- Mo2WSe2Te4 (P3m1), +2% biaxial strain in the (0001) plane, other dimensions held: r2SCAN+rVV10 mean nearest-neighbor separation 2.673 Å, shortest center-to-vertex distance in the Te coordination polyhedron 2.717 Å, longest Te bond length in the first coordination shell 2.718 Å
- K2GeH6 (P-3m1): PET-OMat-S+D3(BJ) (machine-learned potential) bulk modulus 22 GPa
- Ti6Si2As (P-62m): PBEsol single-crystal elastic constant C33 207.2 GPa, single-crystal elastic constant C44 97.75 GPa, polycrystalline Poisson's ratio ν (Hill average) 0.265, polycrystalline longitudinal sound velocity 7.250 km s⁻¹, polycrystalline transverse sound velocity 4.097 km s⁻¹, Debye temperature from elastic constants 545.4 K
- YCo2BSi (I4mm): TM ΔE_f -0.69 eV/atom
- LaAgO3 (Ama2), on the lattice of LaCuO3: revPBE0 calculated minimum direct energy gap 3.692 eV
- Al5ScN6 (P3m1), -3% biaxial strain in the (0001) plane: PBEsol strain energy 25.91 meV/atom, average in-plane normal stress (+ tensile, − compressive) -13.02 GPa
- In2Ir3Zr2 (R-3m): vdW-DF-C09 (remark: doubtful: it includes the strain energy of another functional's geometry) ΔE_f -0.60 eV/atom
- CdLiP (R-3m): PET-OMAD-S+D3(BJ) (machine-learned potential) single-crystal elastic constant C44 30.14 GPa, polycrystalline Poisson's ratio ν (Hill average) 0.247, polycrystalline longitudinal sound velocity 4.785 km s⁻¹, polycrystalline transverse sound velocity 2.774 km s⁻¹, Debye temperature from elastic constants 351.6 K